Calculated properties

formula, space group, method, calculated direct band gap [eV]
Na3H6TaO7, "R3, no. 146", PBE0, 7.002